Calculated properties

wulfenite (PbMoO4) [I41/a] was studied in PBEsol, where its ΔEf equals -1.89 eV/atom. Experiment gives PbMoO4 (I41/a) a formation enthalpy of -1051.9 kJ/mol (wulfenite, 298.15 K).